r²SCAN+U predicts that FeMoO₃ (space group P6₃/mmc) has a net spin moment of 0.00 μ_B/atom.
rev-vdW-DF2 predicts that Sr2Sb2Te3 (space group C2/c) has a net spin moment of 0.00 μ_B/atom.
r²SCAN+rVV10 gives Ba₄Sb₂Se (space group I4̄2d) a net spin moment of 0.00 μ_B/atom.
r²SCAN+rVV10 predicts that Br₇GePtSm (space group Ibam) (remark: 4f moments left out) has a net spin moment of 0.00 μ_B/atom.
r2SCAN meta-GGA gives CrMoN2 (space group P-3m1) a net spin moment of 0.00 μ_B/atom.
r2SCAN meta-GGA gives C₄CrTi₃ (space group I4/mmm) a net spin moment of 0.00 μ_B/atom.
r2SCAN meta-GGA gives Al₃Fe₂Si (space group Fd3̄m) a net spin moment of 0.00 μ_B/atom.
HSE06 hybrid DFT gives AsI₂SbZn₄ (space group I4̄) a net spin moment of 0.00 μ_B/atom.